DFT results

Crystal, Symmetry, Functional, Formation energy from the elements [eV atom⁻¹]
Sc6IrTe2, P-62m, r²SCAN, -0.91
HfCu3, Pm-3m, r²SCAN, 0.12